DFT results

r2SCAN gives trigonal PdAuIn$_{2}$ (P$\bar{3}$m1, #164) an average volume per atom of 21.3 Å³/atom. r2SCAN gives orthorhombic CoIr$_{5}$ (Cmmm, #65) a largest site-resolved magnetic moment of 2.03 μ_B, a net magnetization of 0.00 T, an abs(P(E$_{F}$)) of 0.00 % and a ferromagnetic stabilization energy relative to the lowest competing magnetic order of -145 meV per magnetic atom.